DFT results

Calculations on bcc Ag with EAM (force field) yield an energy relative to the fcc structure of 36.81 meV/atom.